DFT results

Within r²SCAN-L, Y₂SbTe in R3̄m, No. 166 is found to have a near-Fermi-level density of states (DOS, window half-width ≈ 0.2 eV) of 0.429 states/eV per atom and a ⟨vF⟩ of 6.187 10⁵ m/s.
Within r²SCAN+SOC, W5Ag2 in C2/m is found to have a near-Fermi-level density of states (DOS, window half-width ≈ 0.2 eV) of 0.471 states/eV per atom.
Within r²SCAN+SOC, the (010) surface of Bi₂SnAu₂ in P2₁/m, No. 11 (6.5 Å film) (remark: doubtful) is found to have a near-Fermi-level density of states (DOS, window half-width ≈ 0.2 eV) of 0.359 states/eV per atom.
BiYLaTe in R3m, No. 160 was studied in HSE06, where its near-Fermi-level density of states (DOS, window half-width ≈ 0.2 eV) equals 0.365 states/eV per atom and its ⟨vF⟩ equals 7.344 10⁵ m/s.
Within HISS, the (10-11) surface of Nb6Cu7 in R-3m (8.4 Å film) is found to have a near-Fermi-level density of states (DOS, window half-width ≈ 0.2 eV) of 0.567 states/eV per atom.
Within r2SCAN, the (112̄0) surface of In₄Ag₂RhBa in R3̄m, No. 166 (4.6 Å film) is found to have a near-Fermi-level density of states (DOS, window half-width ≈ 0.2 eV) of 0.593 states/eV per atom.
Within LDA, the (110) surface of Sc₃BC₃ in P4/mmm, No. 123 (7.0 Å film) is found to have a near-Fermi-level density of states (DOS, window half-width ≈ 0.2 eV) of 0.211 states/eV per atom.
A slab cut parallel to the (001) plane of Fe₂NiSe₄ (about 10 Å thick, with S for the outermost Se) was studied in r2SCAN (remark: doubtful), where its near-Fermi-level density of states (DOS, window half-width ≈ 0.2 eV) equals 0.633 states/eV per atom, its spin polarization around the Fermi energy equals -13.34 % and its maximum local spin moment equals 2.761 μ_B.
Within BLYP, a slab cut parallel to the (112̄0) plane of AlAg₂Ba (about 11 Å thick (on the ordered crystal's own axes)) is found to have a near-Fermi-level density of states (DOS, window half-width ≈ 0.2 eV) of 0.738 states/eV per atom.
Within PBEsol+SOC, the (110) surface of Zn₄VTi in P4/mmm, No. 123 (3.8 Å film) (remark: doubtful) is found to have a near-Fermi-level density of states (DOS, window half-width ≈ 0.2 eV) of 0.867 states/eV per atom.
GaAuCa₂ in Fm3̄m, No. 225 was studied in HSE06, where its near-Fermi-level density of states (DOS, window half-width ≈ 0.2 eV) equals 0.479 states/eV per atom and its ⟨vF⟩ equals 9.435 10⁵ m/s.
The (10-10) surface of Y3NiGa3Sn2 in P-62m (12.4 Å film) was studied in PBEsol, where its near-Fermi-level density of states (DOS, window half-width ≈ 0.2 eV) equals 0.497 states/eV per atom.
In₄Sr₃Ge₂ in C2/m, No. 12 was studied in SG4, where its near-Fermi-level density of states (DOS, window half-width ≈ 0.2 eV) equals 0.270 states/eV per atom.
The (112̄0) surface of Ga₂ZnPd₂Y in P3̄m1, No. 164 (8.5 Å film) was studied in HSE06 (remark: doubtful), where its near-Fermi-level density of states (DOS, window half-width ≈ 0.2 eV) equals 0.368 states/eV per atom.
A slab cut parallel to the (110) plane of Ti₂CoSe₄ (about 10 Å thick) was studied in optPBE-vdW, where its near-Fermi-level density of states (DOS, window half-width ≈ 0.2 eV) equals 0.562 states/eV per atom, its spin polarization around the Fermi energy equals -20.70 % and its maximum local spin moment equals 0.819 μ_B.
Within HSE06, the (110) surface of PtRu₂Ti₃ in P4/mmm, No. 123 (6.6 Å film) is found to have a near-Fermi-level density of states (DOS, window half-width ≈ 0.2 eV) of 0.426 states/eV per atom.